Simulation summary

When Y2ZnIn in #123 is calculated with r2SCAN meta-GGA, the mean atomic volume is 24.5 Å³/atom.

When KAuCdS2 in #13 is calculated with PET-OMat-S (machine-learned potential), the mean atomic volume is 27.5 Å³/atom.

When As9SeS5 in Cm is calculated with rev-vdW-DF2, the mean atomic volume is 20.8 Å³/atom.

When Ca4ZnAl in #123 is calculated with r2SCAN meta-GGA, the mean atomic volume is 30.8 Å³/atom.

We ran r2SCAN meta-GGA on MgY2Te4 in #12 and found that its mean atomic volume is 32.6 Å³/atom.

We ran r2SCAN meta-GGA on Rb2PdO2 in #36 and found that its mean atomic volume is 18.4 Å³/atom.

When LaLuO3 in #156 is calculated with DFT (PBEsol), the mean atomic volume is 14.3 Å³/atom.

When BaMgBiH in P4/nmm is calculated with r2SCAN+D3(BJ), the mean atomic volume is 26.0 Å³/atom.